Computed values

compound; space group; case; functional; remark; result
3C-silicon carbide; No. 216; As_Si, charge +1, no free-carrier scattering, 1e20 defects/cm³; HSE06 (partly with r2SCAN force constants) + T-matrix and Boltzmann transport; "the same calculation in r2SCAN missed its lab check on dopants that give free carriers; the defect's scattering is probably a little low"; "mean inverse phonon lifetime at 2 THz from defect-induced force-constant changes alone 0.0024 ns⁻¹; mean inverse phonon lifetime at 3 THz from defect-induced force-constant changes alone 0.017 ns⁻¹; mean inverse phonon lifetime at 4 THz from defect-induced force-constant changes alone 0.069 ns⁻¹; mean inverse phonon lifetime at 6 THz from defect-induced force-constant changes alone 0.41 ns⁻¹; mean inverse phonon lifetime at 8 THz from defect-induced force-constant changes alone 1.8 ns⁻¹; mean inverse phonon lifetime at 12 THz from defect-induced force-constant changes alone 4.2 ns⁻¹"
monoclinic gallium(III) oxide; -; Sb_Ga, octahedral Ga site, charge +2, no free-carrier scattering, 1e20 defects/cm³; PBEsol (partly with r2SCAN force constants) + T-matrix and Boltzmann transport; "the same calculation in r2SCAN missed its lab check on dopants that give free carriers; the defect's scattering is probably a little low; the longest shear waves are probably too slow"; mean inverse phonon lifetime at 1 THz from defect-induced force-constant changes alone 0.12 ns⁻¹